Simulation summary

| Formula | Symmetry | Functional | Remark | Excess enthalpy over a mechanical mixture of I4/mmm LaNi2Ge2 and I4/mmm LaNi2Si2 [meV per atom] |
|---|---|---|---|---|
| La2Ni4SiGe3 | Amm2 | revPBE | doubtful: it includes the strain energy of another functional's geometry | -2.302 |
| GeLaNi2Si | Fmm2 | revPBE | doubtful: it includes the strain energy of another functional's geometry | 0.435 |